Simulation summary

[PBEsol on rescaled r2SCAN geometries] titanium nitride [Fm-3m], brittle cleavage along a (100) sheet of P solutes occupying N lattice sites, 2.79 P per nm² or 1 per 4 primitive cells of the plane, neutral cell, cut between atomic planes 2.12 Å apart, with Ti and N outermost on both sides (remark: not checked against measurements): change in relaxed cleavage energy per phosphorus atom (energy of segregation from the crystal to the cleaved surface, negative means embrittlement) = -3.43 eV, change in relaxed work of separation ΔW_sep/W_sep,0 relative to the pure crystal = -52.2 %, relaxed W_sep (total for the two surfaces) = 1.422 J m⁻²